First-principles data

When monoclinic Cu$_3$Ga$_3$Te$_4$Se$_2$ (Cc) is calculated with r²SCAN+rVV10, the distance to the next valence band is 0.00 eV.
We ran r2SCAN meta-GGA on orthorhombic MgRu$_3$B$_4$ (Cmcm) and found that its volume is 10 Å³ per atom.
When monoclinic Mn$_3$Au$_{11}$ (C2/m) is calculated with r2SCAN meta-GGA, the calculated band gap is 0.0 eV.
We ran r2SCAN meta-GGA on trigonal La$_3$In$_2$Al (P$\bar{3}$m1) and found that its bulk modulus is 52 GPa.
When monoclinic Sc$_2$Nb$_2$C$_3$ (C2/m) is calculated with r2SCAN meta-GGA, the shear modulus is 122 GPa, the Young's modulus is 293 GPa, the Poisson ratio is 0.20, the density is 5.41 g/cm³, the hydrostatic bulk modulus is 159 GPa and the universal anisotropy index is 0.37.
We ran r2SCAN meta-GGA on Ca2Ni3Ga2 (C2/m) and found that its width of hyperbolic range is 0.00 eV and its mean interband ε2 from 800 to 2500 nm is 26.
When rhombohedral Zr$_3$Ru$_4$Sn (R$\bar{3}$m) is calculated with r2SCAN meta-GGA, the energy above hull is 1 meV/atom, the cohesive energy is 6.38 eV/atom, the density is 9.70 g/cm³ and the formation energy with spin-orbit coupling is -0.685 eV/atom.
We ran r2SCAN meta-GGA on monoclinic HfCuZn$_{11}$ (C2/m) and found that its plasma frequency is 5.28 eV, its rms Fermi velocity is 8.94 ×10⁵ m/s, its resistivity times mean free path is 16.8 ×10⁻¹⁶ Ω m², its lowest plasma frequency is 4.53 eV, its highest plasma frequency is 6.52 eV and its resistivity times mean free path along best axis is 11.1 ×10⁻¹⁶ Ω m².
When rhombohedral Cu$_3$FeCmTi$_3$O$_{12}$ (R$\bar{3}$) is calculated with r²SCAN+U, the site moments (Cu) is -0.64 μB, the site moments (Fe) is 3.99 μB and the site moments (Cm) is 6.60 μB.
We ran r2SCAN meta-GGA on CsRhMo2O8 (P-3m1) and found that its distance to the next valence band is 0.13 eV.
When monoclinic CsBiSiS$_4$ (P2$_1$/c) is calculated with r²SCAN + SOC, the valence spin splitting is 0.00 meV, the valence spin splitting coefficient α is 0.00 eV Å, the conduction spin splitting is 0.00 meV and the conduction spin splitting coefficient α is 0.00 eV Å.
We ran r2SCAN meta-GGA on orthorhombic FrScO$_2$ (Pna2$_1$) and found that its mean Bader charge (Fr) is 0.83 e, its mean Bader charge (Sc) is 2.00 e and its mean Bader charge (O) is -1.41 e.